{"formula": "isolated neutral Mo–Bi diatomic system", "case": "lowest electronic state found, head-on collision, by centre-of-mass energy", "xc": "scalar-relativistic LDA", "remark": "not checked against measurements; lacks spin-orbit coupling, which matters here", "distance of closest approach (at 1 eV) [Å]": 2.004, "distance of closest approach (at 3 eV) [Å]": 1.931, "distance of closest approach (at 10 eV) [Å]": 1.777, "distance of closest approach (at 30 eV) [Å]": 1.559, "distance of closest approach (at 100 eV) [Å]": 1.264}
{"formula": "asymmetric 27.8° grain boundary (2 -8 7)/(-10 4 1) (Σ13) in L12 Al3Li", "xc": "r2SCAN + Landauer transport", "remark": "this method missed its lab check on pure metals' clean boundaries", "specific resistance [fΩ m²]": 0.728, "mean electron reflection probability [%]": 40.2, "Landauer conductance per area [×10¹⁵ S/m²]": 0.5519}
{"formula": "gas-phase reaction GeMe → Ge + Me", "xc": "a collision-limit estimate on ωB97M(2)//PBE0-D3(BJ)", "remark": "not checked against measurements", "log10 of an upper bound on the high-pressure rate constant in s⁻¹ (200 °C)": -12.3, "log10 of an upper bound on the high-pressure rate constant in s⁻¹ (300 °C)": -7.4, "log10 of an upper bound on the high-pressure rate constant in s⁻¹ (400 °C)": -3.9}
{"formula": "the reaction IrCp(CO)2* → Ir(CO)2* + (Cp)* on Al/Ir-terminated IrAl(110)", "xc": "RPBE//rev-vdW-DF2", "remark": "DFT didn't follow the whole path", "activation barrier from the adsorbed reactant [eV]": 0.89, "energy of the transition state relative to the gas-phase reactant [eV]": -0.34}
{"formula": "aqueous [Ga(H2P2O7)(H2O)4]⁺", "case": "octahedral, singlet, ligand bound by 2 phosphoryl O, protonated at phosphoryl O ×2; ligand, in any protonation state: pyrophosphate", "xc": "B3LYP-D4/C-PCM with 12 explicit outer waters", "mean bond length from Ga to the ligand's phosphoryl O [Å]": 1.983, "mean bond length from Ga to water [Å]": 1.999, "number of hydrogen bonds donated to the outer waters": 8, "number of hydrogen bonds accepted from the outer waters": 3}
{"formula": "an O vacancy near the interface of amorphous Al2O3 on amorphous InGaZn4O7", "case": "1.0 Å into the amorphous InGaZn4O7 from interface 1, total charge +1, reaction: H in the O vacancy → the vacancy + H on a nearby anion", "xc": "DFT-HSE06", "remark": "one path at one site in one model; not checked against measurements", "forward barrier [eV]": 1.77, "reverse barrier [eV]": 1.57, "reaction energy (final less initial state) [eV]": 0.20}
{"formula": "Si substituting for Co at the Σ3 (112)[1-10] symmetric tilt grain boundary in fluorite CoSi2", "case": "2.89 solute atoms per nm²", "xc": "LAK + Landauer transport", "remark": "the same calculation in r2SCAN missed its lab check on pure metals' clean boundaries; the solute changed the boundary's structure; may not be converged", "specific resistance added to the clean boundary's [fΩ m²]": 0.12, "specific resistance [fΩ m²]": 1.92, "mean electron reflection probability [%]": 60.8, "Landauer conductance per area [×10¹⁵ S/m²]": 0.3164}
{"formula": "InGaZnO4", "sg": "P2/m", "case": "Hf on In's site, Ga and Zn ordered in rows, charge +1, on the In site with 6 O at 2.17 to 2.23 Å, atom: O with 1 Ga at 1.88 Å, 2 Zn at 2.00 Å and 1 Hf at 2.33 Å, 2.3 Å from the defect", "xc": "HSE06 ΔSCF on r2SCAN geometries", "remark": "such values missed their lab check", "core-level O 1s binding-energy shift (relative to the same site in the perfect crystal) [eV]": 0.39, "core-level O 1s binding-energy shift (relative to the mean over O's sites in the perfect crystal) [eV]": 0.45}
{"formula": "single titanium solute atom on a substitutional site 4.5 Å below the (111) surface of palladium", "xc": "rev-vdW-DF2", "remark": "this method missed its lab check on pure metals", "substitution energy (Ti taken from solid Ti, Pd returned to solid Pd) [eV]": -3.38}
{"formula": "Ir_4 cluster adsorbed on Rh(111)", "case": "lowest flat-lying form", "xc": "DFT-PBEsol", "shortest Ir-Ir distance within the cluster [Å]": 2.40, "shortest distance to a surface Rh atom [Å]": 2.46, "net Bader charge on the cluster [e]": -0.18, "net Hirshfeld spin moment on the cluster [μB]": 0.0, "adhesion energy against the free cluster frozen in this shape (positive if bound) [eV]": 11.71}
{"formula": "Y-doped m-HfO2 (P21/c), 12.5 cat% Y, with 3.12% compensating O vacancies", "case": "clamped to the polar phase's (001) plane at 0% biaxial strain, in its own lowest orientation, one quasi-random Hf28Y4O62 cell", "xc": "r2SCAN+rVV10", "remark": "not checked against measurements", "mean static permittivity (at fixed strain)": 17.0, "static permittivity normal to the film (at fixed strain, with its long axis along the film's normal and its twofold axis in the film's plane)": 14.9, "mean optical permittivity": 4.47, "lowest principal static permittivity (at fixed strain)": 14.7, "middle principal static permittivity (at fixed strain)": 17.8, "highest principal static permittivity (at fixed strain)": 18.4}
{"formula": "amorphous Si3N4 with 4.3×10¹⁴ cm⁻² NH2 and 4.3×10¹⁴ cm⁻² NH", "case": "reaction N-H* + Ru(EtCp)(dmpd) → N-Ru(dmpd)* + EtCpH (Ru(EtCp)(dmpd) = (2,4-dimethylpentadienyl)(ethylcyclopentadienyl)ruthenium), 1.16 nm² cell", "xc": "rev-vdW-DF2//r2SCAN+rVV10", "remark": "r2SCAN+rVV10 missed its lab check on barriers; crowded by its periodic images; its edge-sharing tetrahedra may be unusually reactive; one patch of a glass that a learned potential made; the slab has a lower form", "activation barrier (from the adsorbed state) [eV]": 2.00, "transition-state energy (relative to the separated reactants) [eV]": 1.17}